DFT results

Crystal & Space group & Case & Theory & VBM depth below vacuum [eV] \\
\hline
Na3VO4(100) slab & I-42m, No. 121 & 10.0 Å film & PBEsol & 5.3 \\
1T-SnSe2 & P-3m1 & sheet, 1 layer & PBE+D3 & 6.1 \\
CsGeBr2Cl(010) slab & Cm, No. 8 & 12.0 Å film & PBE+D3(BJ) & 5.8 \\
alpha-CdSO4(100) slab & - & 9.8 Å film & HSE06@PBE & 9.0 \\